Computed values

When gaseous GeCl2(OiPr) (name: dichloro(isopropoxo)germanium) is calculated with ωB97M-V//ωB97X-D3(BJ) (remark: not checked against measurements; the ion is at best metastable), the first adiabatic ionization energy is 7.83 eV.
We ran ωB97M-V//ωB97X-D3(BJ) on gaseous GaCl2(NMe2) (name: dichloro(dimethylamido)gallium) (remark: not checked against measurements) and found that its first adiabatic ionization energy is 8.36 eV, its EA (adiabatic) is 1.19 eV and its E(neutral) − E(anion) at the anion's equilibrium geometry is 2.36 eV.
When gaseous YH(vinyl) (name: hydrido(vinyl)yttrium) is calculated with ωB97M-V//ωB97X-D3(BJ) (remark: not checked against measurements), the first adiabatic ionization energy is 5.63 eV.
We ran ωB97M-V//ωB97X-D3(BJ) on gaseous Pt(CO)2 (name: dicarbonylplatinum) (remark: unsure, as CCSD(T) disagrees) and found that its first adiabatic ionization energy is 8.71 eV.
We ran ωB97M-V//ωB97X-D3(BJ) on gaseous GeHF3 (name: trifluorogermane) (remark: not checked against measurements) and found that its first adiabatic ionization energy is 13.24 eV, its EA (adiabatic) is 0.65 eV and its E(neutral) − E(anion) at the anion's equilibrium geometry is 2.94 eV.
When gaseous WO(OEt)2 (name: diethoxooxotungsten) is calculated with ωB97M-V//ωB97X-D3(BJ) (remark: not checked against measurements), the first adiabatic ionization energy is 7.18 eV.
When gaseous PtCl (name: platinum monochloride) is calculated with r2SCAN-D4//ωB97X-D3(BJ) (remark: not checked against measurements; includes a large, rough spin-orbit shift), the first adiabatic ionization energy is 9.35 eV, the electron affinity at the fixed neutral geometry is 2.38 eV, the EA (adiabatic) is 2.38 eV and the E(neutral) − E(anion) at the anion's equilibrium geometry is 2.39 eV.
We ran B2GP-PLYP-D3(BJ)//ωB97X-D3(BJ) on gaseous Mn(CO)3 (name: tricarbonylmanganese) (remark: this method's mean absolute error is over its lab check's limit; spin-contaminated) and found that its first adiabatic ionization energy is 6.46 eV.
We ran B2GP-PLYP-D3(BJ)//ωB97X-D3(BJ) on gaseous MoF4(OH) (name: tetrafluoro(hydroxo)molybdenum) (remark: not checked against measurements; a structure keeps a stray imaginary mode) and found that its first adiabatic ionization energy is 9.43 eV.
When gaseous ZrCl (name: zirconium monochloride) is calculated with CCSD(T)//ωB97X-D3(BJ) (remark: not checked against measurements; a ground state's spin is unsure), the first adiabatic ionization energy is 6.48 eV, the electron affinity at the fixed neutral geometry is 1.26 eV and the EA (adiabatic) is 1.30 eV.
When gaseous CuCl(py) (name: chloro(pyridine)copper) is calculated with B2GP-PLYP-D3(BJ)//ωB97X-D3(BJ) (remark: not checked against measurements; the double hybrid and the other functionals disagree; an electronic state is unsure), the first adiabatic ionization energy is 9.23 eV.
We ran ωB97M-V//ωB97X-D3(BJ) on gaseous BMe(NCO) (name: (isocyanato)(methyl)boron) (remark: not checked against measurements) and found that its first adiabatic ionization energy is 6.08 eV.
When gaseous AlH(nPr) (name: hydrido(propyl)aluminium) is calculated with PBE0-D3(BJ)//ωB97X-D3(BJ), the first adiabatic ionization energy is 6.27 eV.
When gaseous WCl3 (name: tungsten trichloride) is calculated with ωB97M-V//ωB97X-D3(BJ) (remark: not checked against measurements; a ground state's spin is unsure), the first adiabatic ionization energy is 8.31 eV.
When gaseous GeF3(OMe2) (name: (dimethyl ether)trifluorogermanium) is calculated with ωB97M-V//ωB97X-D3(BJ) (remark: not checked against measurements), the first adiabatic ionization energy is 7.03 eV.
We ran PBE0-D3(BJ)//ωB97X-D3(BJ) on gaseous TiCl3(StBu) (name: (tert-butanethiolato)trichlorotitanium) (remark: not checked against measurements; the ion is at best metastable) and found that its first adiabatic ionization energy is 8.84 eV.
We ran ωB97M-V//ωB97X-D3(BJ) on gaseous SnCl2(StBu) (name: (tert-butanethiolato)dichlorotin) (remark: not checked against measurements) and found that its first adiabatic ionization energy is 7.57 eV.
We ran ωB97M-V//ωB97X-D3(BJ) on gaseous W(CO)4(OH2) (name: aquatetracarbonyltungsten) (remark: not checked against measurements; far from the other functionals) and found that its first adiabatic ionization energy is 7.13 eV.
We ran ωB97M-V//ωB97X-D3(BJ) on gaseous C10H15 (SMILES C[C](C)C1=CC=C(C)CC1) (remark: not checked against measurements) and found that its first adiabatic ionization energy is 6.07 eV.
When gaseous Cu(iPr-amd) (name: (N,N'-diisopropylacetamidinato)copper) is calculated with ωB97M-V//ωB97X-D3(BJ) (remark: not checked against measurements), the first adiabatic ionization energy is 6.68 eV.
When gaseous BCl(StBu) (name: (tert-butanethiolato)chloroboron) is calculated with ωB97M-V//ωB97X-D3(BJ) (remark: not checked against measurements), the first adiabatic ionization energy is 6.34 eV.
When gaseous NiCl2(AsH3) (name: (arsine)dichloronickel) is calculated with CCSD(T)//ωB97X-D3(BJ) (remark: not checked against measurements; spin-contaminated), the first adiabatic ionization energy is 9.07 eV.
We ran ωB97M-V//ωB97X-D3(BJ) on gaseous Ti(SiH3)3 (name: tris(silyl)titanium) (remark: not checked against measurements) and found that its adiabatic IE with rearrangement upon ionization is 5.53 eV.
We ran ωB97M-V//ωB97X-D3(BJ) on gaseous C6H11 (SMILES [CH]1CCCCC1) (remark: not checked against measurements) and found that its first adiabatic ionization energy is 6.91 eV.
We ran ωB97M-V//ωB97X-D3(BJ) on gaseous CoF2Cl (name: chlorodifluorocobalt) (remark: not checked against measurements; a ground state's spin is unsure) and found that its first adiabatic ionization energy is 11.90 eV.
We ran PBE0-D3(BJ)//ωB97X-D3(BJ) on gaseous TeCl(NEtMe) (name: chloro(ethylmethylamido)tellurium) (remark: not checked against measurements; the ion is at best metastable) and found that its first adiabatic ionization energy is 7.59 eV.
We ran PBE0-D3(BJ)//ωB97X-D3(BJ) on gaseous BMe(PH3) (name: methyl(phosphine)boron) (remark: not checked against measurements; a ground state's spin is unsure; a structure keeps a stray imaginary mode) and found that its adiabatic IE with rearrangement upon ionization is 5.90 eV.
When gaseous Ru(Me-amd) (name: (N,N'-dimethylacetamidinato)ruthenium) is calculated with B2GP-PLYP-D3(BJ)//ωB97X-D3(BJ) (remark: not checked against measurements; a ground state's spin is unsure), the first adiabatic ionization energy is 5.71 eV, the electron affinity at the fixed neutral geometry is 0.43 eV and the EA (adiabatic) is 0.54 eV.
We ran r2SCAN-D4//ωB97X-D3(BJ) on gaseous 4-FC6H4NH2 (name: 4-fluoroaniline) and found that its first adiabatic ionization energy is 7.44 eV.
We ran B2GP-PLYP-D3(BJ)//ωB97X-D3(BJ) on gaseous PMe2(iPr) (name: isopropyldimethylphosphine) (remark: not checked against measurements) and found that its first adiabatic ionization energy is 7.52 eV.
When gaseous CH3CHSH is calculated with ωB97M-V//ωB97X-D3(BJ) (remark: not checked against measurements), the first adiabatic ionization energy is 6.85 eV.
We ran r2SCAN-D4//ωB97X-D3(BJ) on gaseous CFClBr (name: bromochlorofluoromethyl radical) and found that its first adiabatic ionization energy is 8.12 eV.